DFT results

We ran r²SCAN on Ba2Al2Sn5 (P4/mmm) and found that its (ρλ)_max (worst transport axis) is 25.3 ×10⁻¹⁶ Ω m².
As measured, La2Hf2O7 (Fd-3m) has a density of 7.84 g/cm³ (pyrochlore). We ran r²SCAN on pyrochlore lanthanum hafnate (Fd-3m) and found that its elastic shear modulus is 94.6 GPa, its Young modulus is 241 GPa, its lateral contraction ratio ν is 0.27, its calculated density is 7.93 g/cc, its bulk modulus −V(∂P/∂V) is 175 GPa and its AU is 0.02.